First-principles data

Crystal  Space group  Method  Remark  Result
Sn2HfMg3O9  P4/mmm, #123  SevenNet-l3i5 (machine-learned potential)  -  V/N 13.2 Å^3/atom
Co3FeTiZr  P-3m1, #164  GGA-PBE  -  magnetic moment 0.46 μB/atom
NbVLi2O6  R-3, #148  GGA-PBE  doubtful  m_e* 0.58 m₀
HgFI  P-4m2  PBE+D3(BJ)  -  ρ 7.176 g/cm³; mean nearest-neighbour (NN) spacing 2.542 Å; lattice parameter a 4.249 Å; unit-cell edge length c 8.881 Å; mean distance between the fluorine site and the 2 closest atoms 2.275 Å